Calculated properties

crystal	system	functional	remark	activation energy from the adsorbed reactant [eV]
Mo((CH3)3CN)2(N(CH3)2)2* → Mo((CH3)3CN)2(N(CH3)2)* + N(CH3)2* on Mo(321) with 9.0 NH/nm² preadsorbed	slab cell with a surface area of 1.67 nm²	optB88-vdW//rev-vdW-DF2	the same calculation in rev-vdW-DF2 missed its lab check on clean surfaces' barriers; the layer rearranges into a higher form than its reference, and a lower one may exist; it may split as it lands; the search may have missed a lower arrangement of the layer	0.34